Simulation summary

Formula  Case  Theory  Shortest bond from adsorbate H to surface Ru [Å]
SiMe2(NMe2)2 adsorbed on Ru(0001), with a quarter layer of O in hcp hollows (2×2)  coverage 0.99 per nm², intact  rev-vdW-DF2  1.96